Compound & Space group & System & Method & Remark & Computed band gap Eg [eV] \\
\hline
SiSn & P-6m2 & +2.25% biaxial strain in the (0001) plane & HSE06 hybrid DFT & doubtful: the step to a band edge, which was taken from another method's bands, may not hold here & 0.34 \\
B2PSb & R3m, No. 160 & +3% (0001) biaxial strain, out-of-plane dimension fixed & GW (G0W0@PBE) & - & 1.06 \\